Computed values

At the r²SCAN+rVV10 level, Ir2WTe6 (P21/m) shows an atomic volume of 25.1 Å³ per atom.

According to r2SCAN meta-GGA, LaGaO3 (No. 11) has a calculated density of 6.26 g/cc and a cohesive energy E_c of 5.97 eV per atom. In the lab, LaGaO3 (perovskite, Pnma) shows a density of 7.208 g/cm³ (from unit-cell volume).

At the r2SCAN meta-GGA level, Ni4AlSi3 (R3) shows an E_f of -0.49 eV per atom.

At the r2SCAN meta-GGA level, Cu2GeTeSe2 (Imm2) shows an atomic volume of 23.3 Å³ per atom.